Simulation summary

Calculations on Hf substituting for S in free-standing monolayer 2H-WS2 with r2SCAN+rVV10 (remark: not checked against measurements) yield a formation energy when neutral (from hcp Hf and α-S) of 3.39 eV.
Calculations on Ti substituting for W in free-standing monolayer 2H-WSe2 with r2SCAN+rVV10 (remark: a lower bound, as the guest's own compounds aren't counted; not checked against measurements) yield a W-rich formation energy for charge state q = 0, with titanium supplied from its hcp metal of -0.89 eV and a Se-rich formation energy for charge state q = 0, with titanium supplied from its hcp metal of -2.51 eV.